Computed values

compound & symmetry & functional & result \\
\hline
CoMn2Te4 & C2/m & r²SCAN & net magnetization 1.30 μB/atom \\
tetragonal Ga1 P1 Ti4 & P4/mcc, tetragonal & r²SCAN & σ_abs/V for a small spherical nanoparticle in water at λ = 400–700 nm 17 μm²/μm³; σ_abs/V for a small spherical nanoparticle in water at λ = 700–1350 nm 4.8 μm²/μm³ \\
orthorhombic Ba3 Ge2 Sr1 & Ibam, orthorhombic & HSE06 & calculated bandgap energy 0.26 eV \\
orthorhombic Al1 Sn3 Zr2 & Amm2, orthorhombic & r²SCAN & K_0 96 GPa \\